Calculated properties

Formula & Method & Shear elastic modulus [GPa] & Young's modulus (Y) [GPa] \\
\hline
wayneburnhamite (Ca2Pb3Si3O11) & DFT-r2SCAN & 32 & 79 \\